DFT results

With HSE06, we obtain for H_i defect in amorphous In-Al oxide, cation ratio In:Al = 2:1 (averaged across sites) (remark: a learned potential made the glass; probably too shallow; leaves out levels buried in the valence band, so may be too shallow) a position of the filled H Kohn–Sham state relative to the CBM at charge -1 of -2.10 eV.